DFT results

| formula | symmetry | case | theory | result | expt. |
|---|---|---|---|---|---|
| Pb4CdSTe4 | R-3m | - | CAM-B3LYP | calculated smallest direct gap 3.308 eV | - |
| K2MgGeSe4 | I-42m, no. 121 | biaxial ε_∥ = +2.4%, (110) plane | HSE | calculated smallest direct gap 2.970 eV | - |
| rock salt CaO | - | strained +5.4% in shear between [110] and [001] | GGA-PBEsol | calculated smallest direct gap 3.810 eV | unstrained CaO (NaCl type, Fm-3m): smallest direct gap 6.88 eV (single crystal, 2 K, direct gap at X point) |
| InAl4PAs4 | R3m, no. 160 | biaxial ε_∥ = +1%, (0001) plane | GW (G0W0 from r2SCAN) | calculated smallest direct gap 1.890 eV | - |
| BaPb2V6O18 | C2, no. 5 | strained +1.5% in shear between [001] and [010] | HSE | calculated smallest direct gap 4.155 eV; energy relative to the unstrained cell 0.203 meV/atom; shear stress 0.283 GPa | - |
| Al2Se2S | Cm, no. 8 | - | evGW0@r2SCAN | calculated smallest direct gap 3.731 eV | - |
| LiScSTe | P3m1 | on the lattice of LiLuSTe | HSE | calculated smallest direct gap 2.399 eV | - |
| SnGe4O9 | C2, no. 5 | - | HSE | calculated smallest direct gap 4.790 eV; hole mass (harmonic mean over directions) 2.833 m_e | - |